{"compound": "Hf2Zr3TiN6", "space_group": "P3m1", "system": "-1.2% biaxial strain in the (0001) plane", "method": "PBEsol", "unit cell dimension a [Å]": 3.131, "unit-cell parameter c [Å]": 15.69, "crystallographic density D_x [g cm⁻³]": 9.508, "⟨d_NN⟩ [Å]": 2.213, "min. Hf–1NN distance [Å]": 2.210, "longest Hf–neighbour distance in the first coordination sphere [Å]": 2.215}
{"compound": "NaIn3", "space_group": "Pm-3m", "method": "rSCAN", "remark": "doubtful: the k-mesh, or the interpolation on it, may be too coarse", "average DOS within approximately ±0.2 eV of the Fermi level [states/eV per atom]": 0.485}
{"compound": "MnCl2 (manganous chloride)", "space_group": "C2/m, no. 12", "system": "+2.4% (001) biaxial strain", "method": "rev-vdW-DF2", "cell volume per atom [Å³/atom]": 23}
{"compound": "TaNbO5", "space_group": "Cm", "system": "+6.75% shear strain between [100] and [010]", "method": "PBE", "E_strained − E_unstrained [meV/atom]": 4.769, "shear stress τ [GPa]": 1.585}
{"compound": "Pb2AsI", "space_group": "Amm2, no. 38", "system": "at 3 GPa", "method": "HSE06@PBE", "calculated energy gap [eV]": 0.4}
{"compound": "ZnMg3S4", "space_group": "Pm-3m, no. 221", "system": "at 6 GPa", "method": "PBEsol", "enthalpy relative to the R-3m phase [meV/atom]": 0.26}
{"compound": "antifluorite dilithium telluride", "system": "at 6 GPa", "method": "HSE06@PBE", "calculated energy gap [eV]": 2.9}
{"compound": "GaIn3Se4", "space_group": "P3m1, no. 156", "system": "-2% (0001) biaxial strain", "method": "PET-OMat-S+D3(BJ) (machine-learned potential)", "remark": "without LO-TO splitting", "highest-frequency Γ mode without LO–TO splitting [1/cm]": 262}
{"compound": "Al4TeSeS2", "space_group": "P3m1", "method": "PBE0", "calculated energy gap [eV]": 1.6}
{"compound": "In3SbBi2", "space_group": "P3m1, no. 156", "method": "PBEsol", "cell volume per atom [Å³/atom]": 36}
{"compound": "CuNi2Co5", "space_group": "P3m1, no. 156", "method": "r2SCAN", "average DOS within approximately ±0.2 eV of the Fermi level [states/eV per atom]": 0.762, "spin polarisation of the electronic states near the Fermi level [%]": -64.99, "largest on-site spin moment [μ_B]": 1.899}
{"compound": "AlInO3", "space_group": "Pm-3m, no. 221", "system": "in the unit cell of LaAlO3", "method": "r2SCAN", "calculated energy gap [eV]": 0.0}